Simulation summary

Calculations on the RuSeTe(001) surface [P2₁/c] (thickness t = 12.3 Å) with LAK yield an ionization energy of 4.9 eV.
With HISS, we obtain for the InAl₂B₂As₅(010) surface [Cm] (thickness t = 3.8 Å) an ionization energy of 6.1 eV.
Calculations on the InAsO₄(100) surface [I4₁/amd] (thickness t = 10.3 Å) with GAM yield an ionization energy of 7.7 eV.
Calculations on the Be₂HgZnSe₄(010) surface [Cm] (thickness t = 5.8 Å) with r2SCAN yield an ionization energy of 6.0 eV.
With HSE06, we obtain for the (100) surface of SnSe3 [P21/m] (11.2 Å film) an ionization energy of 4.9 eV.
Calculations on the (110) surface of NaCaP [F-43m] (14.2 Å film) with r2SCAN yield an ionization energy of 3.9 eV.
With HSEsol+SOC, we obtain for the Cs₂PdTe₂(010) surface [Immm] (thickness t = 16.4 Å) an ionization energy of 4.1 eV.
Calculations on the SrCl₄(100) surface [P1̄] (thickness t = 20.3 Å) with TASK yield an ionization energy of 7.7 eV.
With PBEsol, we obtain for the Ga₂Al₃P₅(112̄0) surface [R3m] (thickness t = 5.8 Å) an ionization energy of 5.6 eV.
With HISS, we obtain for the Cu₂SiS₃(110) surface [Cmc2₁] (thickness t = 10.9 Å) an ionization energy of 6.4 eV.
Calculations on the CdZn₃Te₄(112̄0) surface [R3m] (thickness t = 4.4 Å) with PBEsol yield an ionization energy of 5.4 eV.
Calculations on a 2D sheet of La₂GeI₂ [R3̄m] (2L) with r²SCAN+D3(BJ) yield an ionization energy of 5.1 eV.
Calculations on the Na₅InO₄(100) surface [Pmmn] (thickness t = 11.0 Å) with r²SCAN+rVV10 yield an ionization energy of 4.1 eV.
With HSEsol, we obtain for the ThPo₂Br₂(001) surface [C2/m] (thickness t = 13.5 Å) (remark: doubtful: this k-mesh is coarse for a metal) an ionization energy of 5.1 eV.
With r²SCAN+D4, we obtain for the (100) surface of MgCd2Hg2S5 [I-4m2] (6.2 Å film) an ionization energy of 5.8 eV.
With r²SCAN+D4+SOC, we obtain for the (010) surface of InGa2P2Sb [Cm] (6.2 Å film) an ionization energy of 5.3 eV.